Simulation summary

With MACE-MPA-0 (machine-learned potential), we obtain for NiPtHf2Ge2 (space group R3m, no. 160) an enthalpy of formation of -0.8 eV/atom.

With PBEsol, we obtain for GaAlIn4P2As4 (space group Cm, no. 8) an enthalpy of formation of -0.2 eV/atom.

With r2SCAN, we obtain for BiFeV (space group P63/mmc, no. 194) (remark: doubtful) an enthalpy of formation of 0.6 eV/atom.

With vdW-DF2, we obtain for ScBr2Cl (space group C2/m, no. 12) an enthalpy of formation of -2.2 eV/atom.